DFT results

| compound | space group | system | functional | remark | result |
|---|---|---|---|---|---|
| BN | F-43m | recoiling B atom, bonded to 4 N, 184-atom cell at 0 K, kicked about 3° off [111], 3° from pointing at a bonded neighbour, on a line that passes 0.1 Å from the N atom 1.6 Å ahead | RPBE molecular dynamics | not checked against measurements | minimum recoil energy to leave any persistent lattice defect 34.2 eV |
| HfO2 | - | recoiling O atom, monoclinic baddeleyite structure, axes a < b < c, β = 99°, bonded to 4 Hf, 192-atom cell at 0 K, kicked along [-0.2 -0.29 -1], 33° from pointing at a bonded neighbour, on a line that passes 0.9 Å from the O atom 2.5 Å ahead | r²SCAN molecular dynamics | this method missed its lab check in oxides | minimum recoil energy to leave any persistent lattice defect 41.0 eV; E_d (Frenkel defect, not necessarily of the primary knock-on atom) 41.0 eV |
| cubic gallium antimonide | F-43m | struck Sb lattice atom, 4-fold coordinated by Ga, 144 atoms in the cell, 0 K, knock-on direction ≈3° from [111] and 68° from an outward bond vector, Ga atom 4.5 Å ahead and 2.3 Å off that line | r²SCAN molecular dynamics | not checked against measurements | minimum recoil energy to leave any persistent lattice defect 11.4 eV |
| antimony telluride | - | struck Te lattice atom, tetradymite structure, 6 bonded Sb neighbours, 140-atom simulation cell, 0 K, lattice from r2SCAN+rVV10, PKA velocity along [0.07 -1 0.93 0.13], misaligned 47° from the nearest bond direction, straight-line closest approach 1.9 Å to the Te atom 4.0 Å downstream | r²SCAN molecular dynamics | not checked against measurements | minimum recoil energy to leave any persistent lattice defect 12.5 eV; E_d (Frenkel defect, not necessarily of the primary knock-on atom) 12.5 eV |
| cubic aluminum arsenide | F-43m | struck As lattice atom, T = 0 K, 144 atoms, CN = 4 (Al), initial velocity along [0.32 -0.48 1], 26° off the PKA→bonded neighbor vector, impact parameter b = 1.1 Å to Al 2.2 Å ahead | r²SCAN molecular dynamics | not checked against measurements | minimum recoil energy to leave any persistent lattice defect 18.0 eV; E_d (Frenkel defect, not necessarily of the primary knock-on atom) 18.0 eV |
| Si2N2O | - | recoiling Si atom, sinoite structure, axes c < b < a, bonded to 3 N and 1 O, 200-atom cell at 0 K, kicked about 3° off the line of one of its bonds, away from that neighbour, 68° from pointing at a bonded neighbour, 81° from the c axis, on a line that passes 1.6 Å from the N atom 0.7 Å ahead | r²SCAN molecular dynamics | this method missed its lab check in oxides | minimum recoil energy to leave any persistent lattice defect 41.0 eV; E_d (Frenkel defect, not necessarily of the primary knock-on atom) 41.0 eV |